Crystal, Symmetry, Functional, Remark, Energy relative to the composition-weighted average of Na2CdGeSe4 and Ag2CdGeSe4 in their I-4 forms [meV atom⁻¹]
CdAgNaGeSe4, I-4, r²SCAN, doubtful: the cell and its end members may not have kept one structure, -8.216